Computed values

When the reaction O-H* + (O)2GaMe* → (O)3Ga* + CH4 (later ligand exchange; following O-H* + GaMe3 → O-GaMe2* + CH4 and then O-H* + O-GaMe2* → (O)2GaMe* + CH4; the grafted Ga is bonded to two O of the surface) on amorphous SiO2 surface with an OH density of 4.1 nm⁻² (lateral cell area of 1.45 nm²) is calculated with transition-state theory on HSE06-D3(BJ)//r2SCAN+rVV10 (remark: r2SCAN+rVV10 missed its lab check on barriers; may be largely strain; one patch of a glass that a learned potential made), the log10 of the rate constant in s⁻¹ at 100 °C is -18.4, the log10 of the rate constant in s⁻¹ at 200 °C is -11.9, the log10 of the rate constant in s⁻¹ at 300 °C is -7.7 and the log10 of the rate constant in s⁻¹ at 400 °C is -4.8. We ran transition-state theory on RPBE//r2SCAN+rVV10 on the reaction AsH2C(CH3)3(g) → AsHC(CH3)3* + H* (dissociative adsorption; AsHC(CH3)3 goes to the Si atom and H to the Ge atom) at neighbouring atoms of two dimers in one row (bare Si and bare Ge) on clean Si(001)-(2×1) (lateral cell area of 2.36 nm²) (remark: r2SCAN+rVV10 missed its lab check on barriers; a state with two lone dangling bonds may have a lower, spin-polarized form) and found that its lg(k/s⁻¹), adsorbed state → TS, at 400 °C is 10.1, its lg(k/s⁻¹), adsorbed state → TS, at 600 °C is 10.7, its lg(k/s⁻¹), adsorbed state → TS, at 800 °C is 11.1 and its lg(k/s⁻¹), adsorbed state → TS, at 1000 °C is 11.4. When the reaction O-H* + O-Si(SiCl3)Cl2* → (O)2Si(SiCl3)Cl* + HCl (later ligand exchange; following O-H* + Si2Cl6 → O-Si(SiCl3)Cl2* + HCl; the grafted Si is bonded to one O of the surface; SiCl3 = trichlorosilyl) on Si(100)-(2×1):OH,H with one OH and one H per dimer and the OH groups aligned along one side of the row (lateral cell area of 1.18 nm²) is calculated with transition-state theory on HSE06-D3(BJ)//r2SCAN+rVV10 (remark: r2SCAN+rVV10 missed its lab check on barriers; may be largely strain), the log10 of the rate constant in s⁻¹ at 100 °C is -3.8, the log10 of the rate constant in s⁻¹ at 200 °C is -0.6, the log10 of the rate constant in s⁻¹ at 300 °C is 1.4 and the log10 of the rate constant in s⁻¹ at 400 °C is 2.9.